Calculated properties

gaseous MoCl(NCMe)2, name: bis(acetonitrile)chloromolybdenum / ωB97X-D3(BJ) / lowest Hirshfeld spin population on one acetonitrile ligand 0.11 / highest Hirshfeld spin population on one acetonitrile ligand 0.26